Calculated properties

According to r2SCAN meta-GGA, monoclinic RbAsS2 in Cc (ε_biax = -1% in the (010) plane) has a minimum optical phonon frequency ω_min at the Γ point (imaginary modes negative) of 30.37 1/cm, an average electronic part of the relative permittivity of 3.969 and a mean long-wavelength refractive index of 1.992.

At the r2SCAN+D3(BJ)-ATM level, tetragonal FrRb2TaO4 in I-42m (ε_biax = -2% in the (001) plane) shows a minimum optical phonon frequency ω_min at the Γ point (imaginary modes negative) of -38.42 1/cm, an average electronic part of the relative permittivity of 2.750, a mean long-wavelength refractive index of 1.658 and a birefringence (ne − no) of -0.014.